gaseous TeCl(NiPr2)⁻, doublet, anion of: chloro(diisopropylamido)tellurium by ωB97X-D3(BJ) → Hirshfeld charge on the Te atom -0.03 e, Hirshfeld charge on the Cl atom -0.66 e, Hirshfeld charge on the diisopropylamido ligand -0.31 e, Hirshfeld spin population on the Te atom 0.71, Hirshfeld spin population on the Cl atom 0.03, Hirshfeld spin population on the diisopropylamido ligand 0.25